Compound & Symmetry & Theory & Remark & Formation energy referenced to the C2/m phases of Ge₃As₂P and Ge₃As₂Sb [meV/atom] \\
\hline
Ge6As4SbP & Cm & PBEsol+D3(BJ) & doubtful: it includes the strain energy of another functional's geometry & 7.485 \\